With DFT-PBEsol, we obtain for the (010) surface of MnTiVS4 (Cm) (4.9 Å film) a magnetic moment of 0.3 μB/atom.
Calculations on Cu₂O₆PbSr₃ (No. 5) with DFT-r2SCAN yield a magnetic moment of 0.0 μB/atom.
With DFT (LDA), we obtain for a (001) slab of CoIr₃Ru (about 10 Å thick (on the ordered crystal's own axes), with Cu for the outermost Ir) a magnetic moment of 0.3 μB/atom.
Calculations on the (100) facet of CoFeRh₂ (No. 119) (5.5 Å film) with BLYP yield a magnetic moment of 1.4 μB/atom.
Calculations on HfNbNi₂Si₄ (No. 99) with HSE03 (remark: doubtful) yield a magnetic moment of 0.2 μB/atom.
With MGGAC, we obtain for HoAgTe2 (P-421m) a magnetic moment of 1.0 μB/atom.
Calculations on Cd₅MnRh₆ (No. 65) with DFT-r2SCAN yield a magnetic moment of 0.4 μB/atom.
With DFT-HSE06, we obtain for the (001) facet of CoPt (No. 129) (14.4 Å film) (remark: doubtful: the cells may be in different spin or electronic states, so their differences needn't come from the stated change) a magnetic moment of 1.2 μB/atom.
Calculations on Al₂MnO₈W (No. 65) with HISS yield a magnetic moment of 0.2 μB/atom.
With DFT-PBEsol, we obtain for the (001) facet of F₆TiY (No. 225) (12.4 Å film) a magnetic moment of 0.1 μB/atom.
Calculations on the (100) facet of AgFe₂Pd₈ (No. 12) (13.2 Å film) with HSE12 (remark: doubtful: the cells may be in different spin or electronic states, so their differences needn't come from the stated change) yield a magnetic moment of 0.8 μB/atom.
With optPBE-vdW, we obtain for the (110) facet of CoGeMnTi (No. 216) (4.1 Å film) (remark: doubtful) a magnetic moment of 0.4 μB/atom.
With DFT-PBEsol, we obtain for the (001) facet of AgFe₂S₃ (No. 14) (10.6 Å film) (remark: doubtful) a magnetic moment of 0.0 μB/atom.
Calculations on the (100) facet of Fe₂Na₂OSe₂ (No. 139) (4.0 Å film) with DFT-HSE06 yield a magnetic moment of 1.1 μB/atom.
Calculations on a two-dimensional crystal of BrCa₂FeO₃ (No. 129) (2 layers) with r2SCAN+D3(BJ) (remark: not the ground state) yield a magnetic moment of 0.7 μB/atom.
With r2SCAN+rVV10, we obtain for the (112̄0) facet of AuNiPd₂ (No. 166) (6.9 Å film) a magnetic moment of 0.4 μB/atom.
With DFT-PBEsol, we obtain for Al₈FeRh₂ (No. 71) (remark: not the ground state) a magnetic moment of 0.1 μB/atom.
Calculations on a (110) slab of Al₂FeMn (about 8 Å thick, with In for the outermost Al) with vdW-DF-C09 yield a magnetic moment of 1.0 μB/atom.
With DFT (LDA), we obtain for PdNi4Cu4 (I4/mmm) a magnetic moment of 0.1 μB/atom.
Calculations on the (001) facet of MnO₄Ti (No. 13) (4.9 Å film) with DFT-HSE06 (remark: not the ground state) yield a magnetic moment of 0.5 μB/atom.
With DFT (LDA), we obtain for the (100) facet of Co₂Cu₅ (No. 71) (6.1 Å film) a magnetic moment of 0.5 μB/atom.
With DFT-r2SCAN, we obtain for MnS₂Se₂Y₂ (No. 74) a magnetic moment of 0.7 μB/atom.
With DFT (LDA), we obtain for the (100) facet of Cr₂O₈Sr₃ (No. 5) (12.9 Å film) a magnetic moment of 0.2 μB/atom.
With DFT-r2SCAN, we obtain for the (100) facet of I₅K₂Mn (No. 107) (8.3 Å film) a magnetic moment of 0.5 μB/atom.
Calculations on the (010) facet of Br₁₀CoY₆ (No. 2) (8.0 Å film) with HISS yield a magnetic moment of 0.1 μB/atom.
With DFT-r2SCAN, we obtain for a (001) slab of GaMnSn (about 12 Å thick, with Ge for the outermost Sn) a magnetic moment of 1.1 μB/atom.
Calculations on the (101̄0) facet of FeMnSi (No. 189) (21.8 Å film) with HSEsol yield a magnetic moment of 1.8 μB/atom.
With rMS-RPBEl, we obtain for a sheet of AuCoF6 (P-1) (1 layer) a magnetic moment of 0.5 μB/atom.
With DFT-r2SCAN, we obtain for the (100) facet of Pt₇V (No. 139) (3.9 Å film) a magnetic moment of 0.1 μB/atom.
Calculations on NbV2S6 (P-31m) with r2SCAN+D3(BJ) yield a magnetic moment of 0.3 μB/atom.
Calculations on Ir5Co (P-62m) with DFT-r2SCAN (remark: not the ground state) yield a magnetic moment of 0.5 μB/atom.
Calculations on F₄La₃NdS₄ (No. 107) with HSE12s yield a magnetic moment of 0.2 μB/atom.